- CuAuTeSe3 [P21/m]: HSE06 hybrid DFT calculated smallest direct band-gap energy Eg,dir 0.96 eV, calculated fundamental gap including spin–orbit effects 0.37 eV, calculated minimum direct band gap with spin-orbit coupling 0.93 eV
- TbPdZn [P-62m]: r2SCAN meta-GGA Tb 5d PDOS at EF (states/eV/Tb atom) 1.11, Pd 4d PDOS at EF (states/eV/Pd atom) 0.16, Zn 3d PDOS at EF (states/eV/Zn atom) 0.008
- MnCrZr [No. 74]: r2SCAN meta-GGA magnitude of CQ(Cr) 5.73 MHz, highest NQR transition frequency for Cr 2.87 MHz, principal EFG component Vzz at the Mn site -1.38 ×10²¹ V/m², Mn quadrupolar asymmetry parameter ηQ 0.89, magnitude of CQ(Mn) 11.0 MHz, highest NQR transition frequency for Mn 2.97 MHz
- HfSrO3 [No. 148]: r2SCAN meta-GGA in-plane (ab) hole effective mass 2.8 m_e, c-axis hole effective mass 4.4 m_e
- Y2CF [No. 10]: r2SCAN meta-GGA intraband plasma frequency 0.69 eV, root-mean-square Fermi velocity 1.83 ×10⁵ m/s, ρ0λ product 202 ×10⁻¹⁶ Ω m², minimum unscreened plasma frequency 0.55 eV, largest principal value of ωp 0.76 eV, product of bulk resistivity and mean free path (ρ0λ) along the optimal axis 174 ×10⁻¹⁶ Ω m²
- Ca2Nb2O7 [P-1]: r2SCAN meta-GGA hydrostatic pressure coefficient of the energy gap 0.5 meV/GPa, calculated dE_g/d ln V -0.04 eV, calculated hydrostatic deformation potential of the lowest direct gap (dE/d ln V) -0.20 eV, incompressibility K 83.4 GPa
- UCrLaO6 [No. 163]: r2SCAN+U principal EFG component Vzz at the La site -7.27 ×10²¹ V/m², La quadrupolar asymmetry parameter ηQ 0.00, magnitude of CQ(La) 36.2 MHz, highest NQR transition frequency for La 7.76 MHz, principal EFG component Vzz at the Cr site -0.44 ×10²¹ V/m², Cr quadrupolar asymmetry parameter ηQ 0.00
- AuCa2GeSi2 [No. 69]: r2SCAN meta-GGA mean Bader atomic volume of calcium 14.2 Å^3, mean Bader atomic volume of gold 30.2 Å^3, mean Bader atomic volume of germanium 26.2 Å^3, mean Bader atomic volume of silicon 22.6 Å^3
- TiFeO3 [No. 1]: r2SCAN+U G 66.6 GPa, elastic modulus (E) 178 GPa, Poisson ratio 0.34, D_calc 4.74 g/cm³, incompressibility K 182 GPa, universal anisotropy 0.30; vs experimental value: TiFeO3 (ilmenite, R-3): bulk modulus = 170 GPa (refined with K' = 8); TiFeO3 (rhombohedral, R-3): density = 4.72 g/cm³ (298 K)
- Sn3Mg4Sr2Ge [No. 115]: r2SCAN meta-GGA electronic density of states N(EF) with SO coupling 0.24 per eV per atom
- Cu2LiSi [No. 225]: r2SCAN meta-GGA mean Bader atomic volume of lithium 2.9 Å^3, mean Bader atomic volume of copper 13.8 Å^3, mean Bader atomic volume of silicon 15.9 Å^3
- Ti2Au6In [C2/m]: r2SCAN meta-GGA mean Bader effective charge QB of Ti 1.58 e, mean Bader effective charge QB of Au -0.67 e, mean Bader effective charge QB of In 0.88 e